Simulation summary

[r2SCAN] InLuCa2Te4 [Cmmm]: net magnetic moment μ = 0.00 μ_B/atom
[r2SCAN] aluminum phosphide [P4_2/mnm]: B0 = 82 GPa; vs measured: AlP (F-43m): bulk modulus = 95 GPa
[r2SCAN] Au3Ag2Rb(2 2 1) [Cmmm]: workfunction = 3.47 eV
[HSE06] Co3Fe2W2Ti3NaAs6 [P3m1]: computed electronic band gap = 0.77 eV
[HSE06] PtCdTe2Cl2 [P-3m1]: computed minimum direct band gap = 1.30 eV
[r2SCAN] ordered Ge0.125Si0.875C(0001) [P3m1] (remark: may be polar): γ_surf = 3.84 J/m²
[r2SCAN] GaZnGeN3 [Cm]: B0 = 187 GPa
[r2SCAN] Mg2CaP2(20-21) [P-3m1]: γ_surf = 0.89 J/m²
[r2SCAN] SrLa7Ni4Se8S8 [Cm]: net magnetic moment μ = 0.00 μ_B/atom
[r2SCAN, of the electrons alone, at long wavelengths] Sc3Ge2SbTe8 [C2/m]: index of refraction = 4.069, birefringence = 0.379
[r2SCAN] WIn2O4 [Cm], NM calculation: calculated density = 5.48 g/cm³, atomisation energy per atom = 5.14 eV/atom
[HSE06] Be2MgO3 [R3m]: net magnetic moment μ = 0.00 μ_B/atom
[strained cells' levels (r2SCAN, without spin-orbit coupling)] As2Te2Se [P2_1/c], temperature: 600, bands: hse06, carriers: electrons, doping: 19: electron deformation potential = 1.1 eV
[r2SCAN] BiIn2Li [P4/mmm]: formation energy = -0.18 eV/atom
[r2SCAN] OsRu3Si4 [Im-3m]: ρ(300 K) for 8 nm × 8 nm wire from r2SCAN = 21.0 μΩ-cm
[r2SCAN] boron arsenide [P6_3mc]: calculated density = 5.21 g/cm³, energy relative to competing phases = 22 meV/atom, atomisation energy per atom = 4.63 eV/atom; vs measured: BAs (zincblende, F-43m): density = 5.22 g/cm³ (300 K)
[r2SCAN] AlNbO3 [P-6m2]: shear modulus = 139 GPa, Young modulus = 352 GPa
[r2SCAN] Fe6Ga2GeAsTe6 [P3m1] (remark: the magnetic order is undecided): largest atomic magnetic moment = 2.91 μB, magnetization = 0.45 T, unsigned degree of spin polarisation at EF = 11 %, energy of the lowest non-ferromagnetic order relative to the ferromagnetic state = 0.0 meV per magnetic atom
[r2SCANh] WSc2O6 [P2/c]: volume per atom = 10.8 Å3/atom
[phonons at Γ and the response to a field (r2SCAN)] Ga12ZnBa4Ge4P6 [I-43m], temperature: 600, bands: hse06, carriers: electrons, doping: 19: total (electronic + ionic) dielectric constant passed to AMSET = 27.1, effective energy of the polar optical phonons = 14 meV
[Boltzmann transport at a constant relaxation time (r2SCAN's bands fitted to HSE06's, with spin-orbit coupling)] Pd5As2Se8 [C2/c], temperature: 600, bands: hse06: Seebeck coefficient α (no doping, 600 K) = -336 μV K⁻¹
[r2SCAN] magnesium silicon nitride [Pmc2_1]: calculated density = 3.16 g/cm³, energy relative to competing phases = 73 meV/atom, atomisation energy per atom = 5.28 eV/atom; vs measured: MgSiN2 (Pna21): density = 3.12 g/cm³ (X-ray density, X-ray powder diffraction)
[HSE06] V2SiTe4 [P-1]: computed electronic band gap = 1.29 eV
[HSE06+D3] SbAs3O6 [P2_1], temperature: 300: largest eigenvalue of the κl tensor at 300 K (HSE06 + BTE) = 3.22 W/m-K, average lattice thermal conductivity without isotope scattering at 300 K from the Boltzmann transport equation using HSE06 = 1.94 W/m-K, relative contribution of four-phonon processes to the scattering of heat-carrying modes at 300 K, from the Boltzmann transport equation with HSE06 = 18.5 %, phonon mean free path at 50% cumulative lattice thermal conductivity at 300 K (BTE, HSE06) = 14.7 nm, HSE06 lattice thermal conductivity in the a direction at 300 K from the phonon BTE = 1.60 W/m-K, κph,b (300 K, HSE06 BTE) = 1.02 W/m-K
[r2SCAN] Be10Mn4YbAs10 [C2/m]: B0 = 83 GPa
[HSE06] AlHg2CuTe4 [I-4]: formation energy = -0.40 eV/atom
[HSE06] Sc3ZnMgSbS8 [R3m]: formation energy = -1.54 eV/atom
[HSE06] half-Heusler IrTaGe: net magnetic moment μ = 0.00 μ_B/atom
[derived from displacements and Berry phases for the dielectric response (r2SCAN+U)] MoTiGdO6 [Pna2_1]: mean polar phonon frequency = 150 cm-1
[HSE06+D3] MoNCl [R3m]: net magnetic moment μ = 0.00 μ_B/atom
[r2SCAN+rVV10] SbSF [P2_1/c]: shear modulus = 17 GPa, Young modulus = 39 GPa
[r2SCAN] InAu3O6 [R-3]: volume per atom = 12.9 Å3/atom